Calculated properties

lithium orthotantalate (#31) by r2SCAN → shear modulus 31 GPa, Young's modulus 80 GPa
Bi2Pt2AuTe4 (#61) by r2SCAN+D4 → shear modulus 25 GPa, Young's modulus 69 GPa
cesium thorate (#12) by r2SCAN+rVV10 → shear modulus 24 GPa, Young's modulus 63 GPa
ordered GeSe0.75S0.25 (#186) by r2SCAN+rVV10 → shear modulus 22 GPa, Young's modulus 55 GPa
Y(BF4)3 (Fm-3c) by r2SCAN → shear modulus 19 GPa, Young's modulus 49 GPa
In2SbTe (#160) by r2SCAN+rVV10 → shear modulus 17 GPa, Young's modulus 43 GPa
LiHTeO4 (#7) by r2SCAN+D4 → shear modulus 22 GPa, Young's modulus 57 GPa
Mg8NiRh12CuAs12 (Pm-3m) by r2SCAN → shear modulus 57 GPa, Young's modulus 149 GPa
LaAuO2 (#166) by r2SCAN → shear modulus 20 GPa, Young's modulus 55 GPa
ScMg2Rh2 (#139) by r2SCAN → shear modulus 52 GPa, Young's modulus 132 GPa
Sr3CaZrO6 (#167) by r2SCAN → shear modulus 55 GPa, Young's modulus 140 GPa
Sc8B8N3Br (P3m1) by r2SCAN → shear modulus 152 GPa, Young's modulus 352 GPa